Calculated properties

## Be3O12SSi3Zn4 in P-43n
r2SCAN meta-GGA results
heat capacity per unit mass at constant volume and 298 K: 0.618 J g⁻¹ K⁻¹

## NaAlI4 in Pnma
r2SCAN+rVV10 results
heat capacity per unit mass at constant volume and 298 K: 0.257 J g⁻¹ K⁻¹

## As3Ba3OTa in Pnma
r2SCAN+rVV10 results
heat capacity per unit mass at constant volume and 298 K: 0.223 J g⁻¹ K⁻¹

## Ba2Sc2O5 in Pnma
r2SCAN meta-GGA results
heat capacity per unit mass at constant volume and 298 K: 0.421 J g⁻¹ K⁻¹

## As2GaLiO7 in C2
r2SCAN meta-GGA results
heat capacity per unit mass at constant volume and 298 K: 0.579 J g⁻¹ K⁻¹

## LiNdO6Ti2 in Pmc2_1
r2SCAN meta-GGA results
heat capacity per unit mass at constant volume and 298 K: 0.555 J g⁻¹ K⁻¹

## monoclinic gadolinia
r2SCAN meta-GGA results
heat capacity per unit mass at constant volume and 298 K: 0.287 J g⁻¹ K⁻¹

## Gd2GeO5 in Pnma
r2SCAN meta-GGA results
heat capacity per unit mass at constant volume and 298 K: 0.333 J g⁻¹ K⁻¹

## AgIn3P2Te2 in P-4m2
r2SCAN+rVV10 results
heat capacity per unit mass at constant volume and 298 K: 0.244 J g⁻¹ K⁻¹

## AuBaBiCa in F-43m
r2SCAN+rVV10 results
heat capacity per unit mass at constant volume and 298 K: 0.169 J g⁻¹ K⁻¹

## yttrium scandate in R-3
r2SCAN meta-GGA results
heat capacity per unit mass at constant volume and 298 K: 0.542 J g⁻¹ K⁻¹

## barium zincate in P3_121
r2SCAN meta-GGA results
heat capacity per unit mass at constant volume and 298 K: 0.368 J g⁻¹ K⁻¹